Simulation summary

crystal & symmetry & case & functional & remark & result \\
\hline
zinc-blende GaP & F-43m & substitutional Mg on the Ga site complexed with substitutional Zn on the Ga site & DFT-r2SCAN & - & association energy (energy released on pairing) for (Mg$_{\mathrm{Ga}}$-Zn$_{\mathrm{Ga}}$)$^{2-}$ formed from Mg$_{\mathrm{Ga}}^{-}$ + Zn$_{\mathrm{Ga}}^{-}$ -0.34 eV \\
stannite CuZn$_2$GaS$_4$ & - & substitutional Fe on the Zn site & r2SCAN with HSE06 band edges & further charges may be stable & charge-state transition level (0/+) referenced to the VBM 0.73 eV; charge-state transition level (0/+) under the CBM 1.90 eV; charge-state transition level (-/0) referenced to the VBM 2.18 eV; charge-state transition level (-/0) under the CBM 0.45 eV \\
La$_2$OSe$_2$(100) surface & Pnma & outermost layer Se, subsurface La, from the bulk band edges & r2SCAN+rVV10 & - & electron affinity 2.64 eV \\
2H-MoS$_2$ & - & substitutional Er on the Mo site & r2SCAN+rVV10 with HSE06 band edges & further charges may be stable & ZPL position for electron capture by a center of charge 0 1.32 eV; relaxation energy E$_{rel}$ (electron capture, initial charge 0) 0.01 eV; luminescence band maximum for radiative capture of an electron by the defect with charge 0 1.31 eV; photoluminescence linewidth at 300 K for recombination of a conduction-band electron with the defect in charge state 0 0.06 eV \\